DFT results

When NaLu(SO₄)₂ (P2₁/m) is calculated with r²SCAN, the magnetic moment is 0.00 μB/atom.